Simulation summary

We ran r²SCAN with semicore states on an O atom (bonded to 4 In at 2.13 to 2.47 Å) in amorphous mixed oxide of indium, gallium and zinc in the atomic proportions 4:1:1 (defect-free quenched configuration #4) (remark: such values missed their lab check; a learned potential made the glass) and found that its ¹⁷O QCC (C_Q) is 1.77 MHz.

When BF3 adsorbed on bare Si(100), with buckled dimers (p(2×2)) (coverage 0.85 per nm², intact) is calculated with r²SCAN+rVV10 (remark: this method missed its lab check; at best metastable, as a reacted form is lower in r2SCAN+rVV10), the adsorption energy (negative if bound) is -0.34 eV.

When gaseous Te(vinyl)2 (name: divinyltellurium) is calculated with CCSD(T)//ωB97X-D3(BJ) (remark: not checked against measurements; the ion is at best metastable), the adiabatic electron affinity is -0.30 eV and the first VDE of the corresponding monoanion is 0.99 eV.

When a polar Pca2_1 Hf₀.₅Zr₀.₅O₂(001) slab between the O faces of two RuO₂(100) electrodes shorted together (8 cation planes thick, ordered alloy, rutile RuO2 strained to fit the film, abrupt single-domain model, polarization counted from cubic fluorite, polarized from bottom to top, with one O moved from the film's outermost layer into the electrode at the bottom interface, one per 79 Å², neutral cell, planes counted from the interface that the polarization points away from) is calculated with r²SCAN+rVV10 (remark: not checked against measurements; the film became distorted at an interface), the g(E_F) for cation layer 7 is 0.0024 per eV per cation and the g(E_F) for cation layer 8 is 0.048 per eV per cation.

When the Cl_C-V_C complex in 4H-carborundum (4H polytype, charge +2, spin 1/2, on the quasi-cubic site of C and the quasi-cubic site of C, about C1 symmetry, nucleus: C with 4 Si at 1.88 to 2.01 Å, 4.62 Å from the atom with the most spin) is calculated with r²SCAN on HSE06 geometries (remark: in a test radical the isotropic part was over 25% off the all-electron value), the ¹³C Fermi contact term a is 46.1 MHz and the ¹³C anisotropic hyperfine parameter b (A∥ = a + 2b) is 5.42 MHz.

We ran r²SCAN+rVV10//rev-vdW-DF2 on the SiH adsorbate layer on the Si termination of ZrSi₂(021) (axis convention c < a < b) (surface cell area 0.92 nm²) (remark: not checked against measurements; the surface itself rearranges) and found that its E_f per adsorbate at 13.1 nm⁻² (average, referenced to SiH₄(g) and H₂(g)) is -0.22 eV and its E_f per adsorbate at 14.2 nm⁻² (average, referenced to SiH₄(g) and H₂(g)) is -0.08 eV.

When wurtzite AlN co-doped with Li (8.33% of cation sites) and Ta (8.33% of cation sites) (stress-free, Al₄₀Li₄Ta₄N₄₈ SQS supercell, one configuration) is calculated with DFT-r2SCAN (remark: the same calculation in r2SCAN+rVV10 missed its lab check), the electronic dielectric constant in the basal plane is 4.69 and the ε_∞,∥ is 5.11.

We ran LAK on r²SCAN geometries on a Ga atom (with a share of the trapped electrons; neighbours O at 1.90, 1.95 and 2.06 Å; nearest metal Ga at 2.63 Å; 1.64 Å from the defect) at an O vacancy (charge 0; the missing O was bonded to 2 Ga; nearest metals Ga at 1.3 Å, Ga at 1.6 Å, Ga at 3.0 Å, Ga at 3.5 Å and Ga at 3.7 Å) in amorphous Ga₂O₃ (remark: such values missed their lab check; a learned potential made the glass; includes a lasting rearrangement of the glass) and found that its nuclear quadrupole coupling constant C_Q of ⁷¹Ga is 28.3 MHz and its asymmetry η_Q of the quadrupole coupling tensor is 0.87.

We ran r²SCAN+rVV10 on the reaction Mo(cht)(CO)3 → Mo(cht)(CO)2* + CO (Mo(cht)(CO)3 = tricarbonyl(cycloheptatriene)molybdenum) at a full inhibitor layer of trimethoxy(propyl)silane (bound by Si(nPr)(OMe)3 + H* → SiC5H13O2* + CH4O; 2.8 per nm²), less one molecule per cell, on non-crystalline SiO₂ with 4.1 surface OH groups per square nanometer (1.45 nm² supercell) (remark: not checked against measurements; from a constrained structure, not a true saddle; one patch of a glass that a learned potential made; the slab has a lower form) and found that its energy of the transition state with respect to the separated reactants is 0.53 eV, its transition-state energy relative to the adsorbed state is 1.48 eV and its inhibitor-induced shift in transition-state energy (inhibited minus uninhibited surface, each at its best site) is -0.15 eV.

When the gas-phase dissociative electron attachment e⁻ + Pd(PMe3) → Pd⁻ + PMe3 is calculated with B2GP-PLYP-D3(BJ)//ωB97X-D3(BJ) (remark: not checked against measurements), the thermochemical threshold E_th(0 K) is 1.78 eV.

When bis(ethylbenzene)molybdenum adsorbed on a full inhibitor layer of (dimethylamino)trimethylsilane (bound by SiMe3(NMe2) + H* → SiC3H9* + C2H7N; 2.7 per nm²) on non-crystalline Al₂O₃ with 7.2 surface OH groups per square nanometer (1.11 nm² supercell) is calculated with r²SCAN+rVV10 (remark: crowded by its periodic images; one patch of a glass that a learned potential made; the slab has a lower form), the smallest adsorbate–substrate H–H separation is 2.07 angstrom, the elevation of the precursor's Mo above the highest non-hydrogen atom of the undisturbed layer is 2.8 angstrom and the net molecular charge in the adsorbed state (Bader partitioning) is 0.00 e.

When an O atom (bonded to 3 In at 2.10 to 2.23 Å) in amorphous mixed oxide of indium, gallium and zinc in the atomic proportions 2:1:1 (defect-free quenched configuration #6) is calculated with DFT-r2SCAN (remark: such values missed their lab check; a learned potential made the glass), the ¹⁷O QCC (C_Q) is 3.42 MHz and the asymmetry η_Q of the quadrupole coupling tensor is 0.47.

We ran optB88-vdW//rev-vdW-DF2 on the reaction SiH2F* → SiH2* + F* on Co/Si-terminated CoSi(100) (remark: the same calculation in rev-vdW-DF2 missed its lab check) and found that its activation energy from the adsorbed reactant is 0.51 eV.

When a free-standing (-101) film of 8 cation layers cut from monoclinic (P21/c) Hf0.5Zr0.5O2 (Hf and Zr in alternate planes, 1×2 cell, bare) is calculated with r²SCAN on r²SCAN+rVV10 geometries (remark: not checked against measurements), the surface energy (mean of both faces) is 1.53 J/m2, the ΔE vs. bulk monoclinic (P21/c) is 417.5 meV per cation and the vacuum-level difference ΔE_vac between the two sides (absolute value) is 0.00 eV.

When H-decorated O vacancy near the interface of amorphous Al₂O₃ on amorphous InGaZnO₄ (distance from interface 1 into the amorphous Al₂O₃: 1.2 Å) is calculated with DFT-HSE06 (remark: one site in one model; one charge is only metastable; the glass itself may hold the carrier; the passivant doesn't stay bonded at the defect; includes a wider rearrangement of the stack; this method missed its lab check), the E_t − E_v (+3/+1), a-InGaZnO₄ is 3.09 eV.

We ran harmonic transition-state theory on r²SCAN+rVV10//rev-vdW-DF2 on the reaction CH3N(CH3)CH2CH2NCH3* → CH3N(CH3)CH2CH2NCH2* + H* on Ni/Si-terminated NiSi(111) (remark: the same calculation in rev-vdW-DF2 missed its lab check on barriers) and found that its log10 of the rate constant of the forward reaction in s⁻¹ at 200 °C is 5.5, its log10 of the rate constant of the forward reaction in s⁻¹ at 300 °C is 6.7, its log10 of the rate constant of the forward reaction in s⁻¹ at 400 °C is 7.6 and its log10 of the reverse rate constant in s⁻¹ at 300 °C, per site at unit coverages is 2.4.